DFT results

| compound | system | functional | remark | result |
|---|---|---|---|---|
| bilayer of BP on WSSe in AbA Ba stacking (sites lettered from the bottom, anions upper case, WSSe as Se-W-S from the bottom) | stacking notation starts at the bottom, capitals mark anions, common in-plane lattice imposed on the layers | DFT (LDA) | not checked against measurements | absolute VBM position (referenced to the vacuum above) -5.354 eV; E$_{CBM}$ − E$_{vac}$ (top side) -4.496 eV |
| bilayer of GaSe-type In2SSe (S-In-In-Se from the bottom) in AbbA BccB stacking | atomic planes listed from the bottom, A/B/C for anions and a/b/c for cations | optB86b-vdW | not checked against measurements | absolute VBM position (referenced to the vacuum above) -5.830 eV; E$_{CBM}$ − E$_{vac}$ (top side) -4.689 eV |
| bilayer of H-MoSTe (S-Mo-Te from the bottom) on H-MoSTe (Te-Mo-S from the bottom) in AbA CbC stacking | atomic planes listed from the bottom, A/B/C for anions and a/b/c for cations | HSE06 on r2SCAN+rVV10 geometries | not checked against measurements | zone-center VBM energy with the top-side vacuum level set to zero -3.930 eV; VBM weight on layer 1 from the bottom 50 %; VBM weight on layer 2 from the bottom 50 %; K-point conduction-band minimum (CBM) measured from the upper-surface vacuum level -3.235 eV; projected weight of the lowest-energy conduction band state on layer 1 from the bottom 50 %; projected weight of the lowest-energy conduction band state on layer 2 from the bottom 50 % |
| AbA CaC AbA CaC AbA BcB-stacked 6-layer WSe$_2$ | atomic planes listed from the bottom, A/B/C for anions and a/b/c for cations | DFT (LDA) | not checked against measurements | absolute VBM position (referenced to the vacuum above) -5.145 eV; E$_{CBM}$ − E$_{vac}$ (top side) -4.193 eV |
| ZrSSe (S-Zr-Se from the top) on SnS$_2$ in the AbC BcA stacking | stacking notation starts at the bottom, capitals mark anions, common in-plane lattice imposed on the layers | HSE06 on r2SCAN+rVV10 geometries | not checked against measurements | zone-center VBM energy with the top-side vacuum level set to zero -6.336 eV; VBM weight on layer 1 from the bottom 0.00 %; VBM weight on layer 2 from the bottom 100 %; CB edge position (M point) vs. top vacuum level -5.083 eV; projected weight of the lowest-energy conduction band state on layer 1 from the bottom 28 %; projected weight of the lowest-energy conduction band state on layer 2 from the bottom 72 % |
| bilayer of boron phosphide on MoSSe (Se-Mo-S from the bottom) in AbA Bc stacking | stacking notation starts at the bottom, capitals mark anions, common in-plane lattice imposed on the layers | r2SCAN+rVV10 | not checked against measurements | vacuum-aligned VBM at K (upper-side vacuum) -5.358 eV; VBM weight on layer 1 from the bottom 2 %; VBM weight on layer 2 from the bottom 98 %; K-point conduction-band minimum (CBM) measured from the upper-surface vacuum level -4.337 eV; projected weight of the lowest-energy conduction band state on layer 1 from the bottom 10 %; projected weight of the lowest-energy conduction band state on layer 2 from the bottom 90 % |
| bilayer of HfSSe (Se-Hf-S from the bottom) on HfSSe (S-Hf-Se from the bottom) in AbC AbC stacking | atomic planes listed from the bottom, A/B/C for anions and a/b/c for cations | HSE06 on r2SCAN+rVV10 geometries | not checked against measurements | zone-center VBM energy with the top-side vacuum level set to zero -6.314 eV; VBM weight on layer 1 from the bottom 50 %; VBM weight on layer 2 from the bottom 50 %; CB edge position (M point) vs. top vacuum level -4.835 eV; projected weight of the lowest-energy conduction band state on layer 1 from the bottom 50 %; projected weight of the lowest-energy conduction band state on layer 2 from the bottom 50 % |
| bilayer of GaSe-type GaInTe2 (Te-In-Ga-Te from the bottom) on GaSe-type GaInTe2 (Te-Ga-In-Te from the bottom) in AbbA BccB stacking | atomic planes listed from the bottom, A/B/C for anions and a/b/c for cations | rev-vdW-DF2 | not checked against measurements | absolute VBM position (referenced to the vacuum above) -5.161 eV; E$_{CBM}$ − E$_{vac}$ (top side) -4.367 eV |
| bilayer of α-In2Se3-type Al2Te3 (fourfold side down) in AbBcA CaAbC stacking | atomic planes listed from the bottom, A/B/C for anions and a/b/c for cations | optB86b-vdW | not checked against measurements; rough, as the gap is nearly or fully closed | absolute VBM position (referenced to the vacuum above) -5.670 eV; E$_{CBM}$ − E$_{vac}$ (top side) -5.650 eV |
| single-layer CuLaP$_2$Se$_6$ with the CuInP$_2$S$_6$ structure | up-polarized, optimized from a polar initial structure | DFT-r2SCAN | not checked against measurements; another form is lower than the polar one | absolute VBM position (referenced to the vacuum above) -5.888 eV; E$_{CBM}$ − E$_{vac}$ (top side) -4.083 eV |
| antiparallel bilayer of H-WTe2 on HfS2 in AbC AcA stacking | stacking notation starts at the bottom, capitals mark anions, common in-plane lattice imposed on the layers | rev-vdW-DF2 | not checked against measurements; rough, as the gap is nearly or fully closed | absolute VBM position (referenced to the vacuum above) -4.961 eV; E$_{CBM}$ − E$_{vac}$ (top side) -4.977 eV |
| α-In$_2$Se$_3$-type monolayer of Ga$_2$S$_2$Se (S-Ga-Se-Ga-S from the bottom) | optimized from a polar initial structure, lower metal tetrahedrally and upper metal octahedrally coordinated | DFT-PBEsol | not checked against measurements | absolute VBM position (referenced to the vacuum above) -6.160 eV; E$_{CBM}$ − E$_{vac}$ (top side) -5.214 eV |
| monolayer boron phosphide on a polar monolayer of CuInP2Se6 | 2×2 on 1×1 cells, the polar layer strained to fit, the polar layer's dipole towards boron phosphide, which lies on its side with the Cu | rev-vdW-DF2 with spin-orbit coupling | not checked against measurements | E$_{VBM}$ − E$_{vac}$,above at K in the folded supercell BZ -5.318 eV; VBM weight on layer 1 from the bottom 16 %; VBM weight on layer 2 from the bottom 84 %; CBM at Γ of the folded supercell Brillouin zone, referenced to the top vacuum level -4.503 eV; projected weight of the lowest-energy conduction band state on layer 1 from the bottom 98 %; projected weight of the lowest-energy conduction band state on layer 2 from the bottom 2 % |
| double-layer MoSSe with AbA BcB stacking order and Se-terminated outer surfaces (planes Se, Mo, S, S, Mo, Se) | P$_⊥$ = 8 GPa, sites bottom → top, anions uppercase | optB86b-vdW | not checked against measurements | absolute VBM position (referenced to the vacuum above) -4.388 eV; E$_{CBM}$ − E$_{vac}$ (top side) -4.028 eV |
| parallel bilayer of GaSe-type AlS on GaS in AbbA CaaC stacking | stacking notation starts at the bottom, capitals mark anions, common in-plane lattice imposed on the layers | r2SCAN+rVV10 | not checked against measurements | valence-band maximum (VBM) energy referenced to the upper vacuum level, at a fraction 0.20 of the path from Γ to K -6.198 eV; VBM weight on layer 1 from the bottom 54 %; VBM weight on layer 2 from the bottom 46 %; CB edge position (M point) vs. top vacuum level -4.055 eV; projected weight of the lowest-energy conduction band state on layer 1 from the bottom 10 %; projected weight of the lowest-energy conduction band state on layer 2 from the bottom 90 % |
| a bilayer of GaSe-type Ga2SSe (Se-Ga-Ga-S from the bottom) on GaSe in AbbA BaaB stacking | sites lettered from the bottom, anions in capitals, strained to a common lattice | rev-vdW-DF2 | not checked against measurements | absolute VBM position (referenced to the vacuum above) -6.002 eV; E$_{CBM}$ − E$_{vac}$ (top side) -4.509 eV |